1. HfTiCN in R3m, #160: PBEsol e-ph resistivity at 300 K (I ∥ ab) 13.66 uOhm cm, phonon-limited resistivity along the c axis at 300 K 12.44 uOhm cm, λ 0.455, electron mean free path at 300 K 7.555 nm
2. trigonal barium disilicide, under 4 GPa: PBEsol e-ph resistivity at 300 K (I ∥ ab) 20.17 uOhm cm, phonon-limited resistivity along the c axis at 300 K 39.36 uOhm cm, λ 0.432, electron mean free path at 300 K 7.877 nm
3. Sc3RhGa2 in P4/mmm, #123: PBEsol (remark: doubtful: the k-mesh, or the interpolation on it, may be too coarse) e-ph resistivity at 300 K (I ∥ ab) 31.10 uOhm cm, phonon-limited resistivity along the c axis at 300 K 34.37 uOhm cm
4. Ti2ZnSb3 in P-4m2: r2SCAN e-ph resistivity at 300 K (I ∥ ab) 38.05 uOhm cm, phonon-limited resistivity along the c axis at 300 K 125.2 uOhm cm, λ 0.473, electron mean free path at 300 K 3.875 nm